First-principles data

orthorhombic Al3 Rh1 Ru2 [Cmmm, No. 65] by hybrid DFT (HSE06) (remark: without LO-TO splitting) => highest-frequency Γ mode without LO–TO splitting 349 1/cm
BaInAl [I4/mmm] by DFT (r2SCAN) => density of electronic states g(E) within roughly 0.2 eV on either side of the Fermi level 0.512 states/eV per atom
orthorhombic Pt5 Ti1 [Cmmm, No. 65] by hybrid DFT (HSE06) (remark: without LO-TO splitting) => highest-frequency Γ mode without LO–TO splitting 224 1/cm
tetragonal Cl2 Cu1 K1 [I-42d, No. 122], -1.5% biaxial strain in the (001) plane by DFT (r2SCAN) (remark: without LO-TO splitting) => highest-frequency Γ mode without LO–TO splitting 269 1/cm
BeZn3S4 [P3m1] by DFT (r2SCAN) => formation energy -1.02 eV per atom
trigonal Pb2 S1 Sn1 Te2 [P-3m1, No. 164] by SCAN => hole effective mass (harmonic mean over directions) 0.095 m_0
trigonal P2 Pb2 Te5 [P-3m1, No. 164] by r2SCAN+rVV10 => formation energy -0.04 eV per atom
tetragonal ordered Sr0.75Ca0.25Cl2 [I4/mmm, No. 139] by DFT (r2SCAN) => formation energy -2.81 eV per atom
triclinic Au1 H1 Se1 [P-1, No. 2] by DFT-LDA (remark: doubtful: it includes the strain energy of another functional's geometry) => formation energy 0.01 eV per atom
trigonal Ti2 W7 [P-3m1, No. 164] by DFT (PBEsol) => compression modulus 271 GPa
Cd3Zn3S2Se4 [P3m1] by PET-OMat-S (machine-learned potential) (remark: without LO-TO splitting) => highest-frequency Γ mode without LO–TO splitting 285 1/cm
BaCdCu [P-6m2] by DFT (PBEsol) => ρ(300 K) 21.9 μΩ·cm
cubic Ag1 Sn1 Zr1 [F-43m, No. 216] by PBEsol+SOC => density of electronic states g(E) within roughly 0.2 eV on either side of the Fermi level 0.648 states/eV per atom
cubic F3 N1 Zn3 [Pm-3m, No. 221] by DFT (r2SCAN) => hole effective mass (harmonic mean over directions) 0.742 m_0
rhombohedral ordered Cd0.6Hg0.4Se [R3m, No. 160], +0.5% biaxial strain in the (10-10) plane by AM05 => theoretical electronic band gap 0.00 eV
blue gold (AuIn2), +1.6% uniaxial strain along [111] by AM05 (remark: doubtful) => strain energy per atom 0.946 meV/atom
SnGe7 [I-42m] by hybrid DFT (HSE06) (remark: doubtful: the cell and its end members may not have kept one structure) => mixing enthalpy (reference states: Sn and Ge, both in space group I41/amd) 19.18 meV/atom
tetragonal Ag1 Au1 Hf1 [I4mm, No. 107] by hybrid DFT (HSE06) => density of electronic states g(E) within roughly 0.2 eV on either side of the Fermi level 0.301 states/eV per atom, average vF 2.533 10⁵ m/s
rhombohedral As1 Ca1 La1 S1 [R3m, No. 160] by TASK => electron effective mass 0.38 m_0
monoclinic As1 P5 [Cm, No. 8] by PET-MAD-S 1.6+D3(BJ) (machine-learned potential) => shear modulus (VRH average) 19.39 GPa, VRH-averaged elastic modulus E 45.95 GPa, νH 0.185
rhombohedral Ag2 As3 Cu1 Sr3 [R32, No. 155], -3% biaxial strain in the (10-10) plane, other dimensions held by DFT (r2SCAN) => density of electronic states g(E) within roughly 0.2 eV on either side of the Fermi level 0.133 states/eV per atom, strain energy per atom 19.76 meV/atom, direction-averaged in-plane stress σip (positive for tension) -4.649 GPa
orthorhombic Cd2 Sn1 Te5 Zn2 [Imm2, No. 44] by r2SCAN+SOC => average volume per atom 34.3 Å³/atom
cubic ordered Ba0.75Sr0.25O [Pm-3m, No. 221], +4.5% shear strain between [110] and [001] by DFT (r2SCAN) => strain energy per atom 4.901 meV/atom, shearing stress 1.716 GPa
trigonal O1 Sc2 Ti6 [P-3m1, No. 164] by r2SCAN+D3(BJ) => theoretical electronic band gap 0.00 eV